Hf4Co4Ge7 in I4/mmm, tetragonal; r²SCAN; formation enthalpy: -0.49 eV/atom
TaWN2 in P-6m2, hexagonal; r²SCAN; formation enthalpy: -0.72 eV/atom